DFT-r2SCAN predicts that a (30-1) slab of ordered CdSiAs0.5P1.5 (No. 5) has a surface energy of 0.77 J/m2.
DFT-r2SCAN predicts that a (001) slab of ordered BeSn0.5Si0.5P2 (No. 82) has a surface energy of 1.21 J/m2.
r²SCAN+rVV10 predicts that a (010) slab of AgPbI3 (silver lead iodide) (No. 36) has a surface energy of 0.10 J/m2.
DFT-r2SCAN gives a (01-12) slab of Sc-Ni-Ga compound Sc4Ni3Ga (No. 166) (no spin) a surface energy of 1.46 J/m2.
r²SCAN+rVV10 predicts that a (100) slab of cubic ZnTe has a surface energy of 0.57 J/m2. As measured, ZnTe (F-43m) has a surface energy of 0.56 J/m² ((110) face, fracture energy, fracture experiments).
DFT-r2SCAN predicts that a (10-11) slab of Ta-Mn-Fe compound Ta2MnFe3 (No. 194) has a surface energy of 2.92 J/m2.
r²SCAN+rVV10 gives the (10-1) surface of Sb2Te3 (C2/m) a surface energy of 0.22 J/m2.
DFT-r2SCAN predicts that the (010) surface of NiPtSi2 (Pmc21) (no spin) has a surface energy of 1.75 J/m2.
r²SCAN+rVV10 gives a (111) slab of Ba2W2N5 (barium tungsten nitride) (No. 12) a surface energy of 0.88 J/m2.
r²SCAN+rVV10 gives a (20-1) slab of GaPSe2S2 (No. 5) a surface energy of 0.52 J/m2.
r²SCAN+rVV10 gives a (010) slab of ordered MgTe0.75Se0.25 (No. 31) a surface energy of 0.46 J/m2.
DFT-r2SCAN predicts that the (20-21) surface of Al2WO6 (P-31m) has a surface energy of 1.67 J/m2.
DFT-r2SCAN predicts that the (110) surface of LiB6 (Pm-3m) has a surface energy of 1.41 J/m2.
r²SCAN+rVV10 predicts that a (10-10) slab of CaCu5-type SrPt5 has a surface energy of 1.86 J/m2.
DFT-r2SCAN gives the (10-12) surface of Zr5Si3B (P63/mcm) a surface energy of 1.96 J/m2.
DFT-r2SCAN predicts that a (01-12) slab of PrPa2O6 (praseodymium protactinium oxide) (No. 164) has a surface energy of 1.12 J/m2.
DFT-r2SCAN predicts that a (0001) slab of Cs2Zr(BO3)2 (No. 166) has a surface energy of 0.07 J/m2.
DFT-r2SCAN gives a (001) slab of Fe-Zn compound Fe3Zn (No. 65) a surface energy of 1.76 J/m2.
DFT-r2SCAN gives the (010) surface of V12CrSi3 (Pmmm) a surface energy of 2.58 J/m2.
DFT-r2SCAN predicts that a (110) slab of Hf3SiO8 (No. 215) has a surface energy of 1.81 J/m2.
r²SCAN+U gives a (20-25) slab of 9R-BaMnO3 (No. 166) a surface energy of 1.04 J/m2.
r²SCAN+rVV10 gives the (20-21) surface of SbCl5 (P63/mmc) a surface energy of 0.08 J/m2.
DFT-r2SCAN gives a (310) slab of Ni4SnSb12 (nickel tin antimonide) (No. 204) (no spin) a surface energy of 0.45 J/m2.
DFT-r2SCAN gives a (100) slab of PdSe (palladium selenide) (No. 84) a surface energy of 0.80 J/m2.